At the a learned potential, quasi-harmonic to first order, on a structure that the potential relaxed and DFT didn't level, ScAlCO in R-3m, #166 shows a thermal expansion along c at 300 K by a learned potential of 2.1 10⁻⁶/K.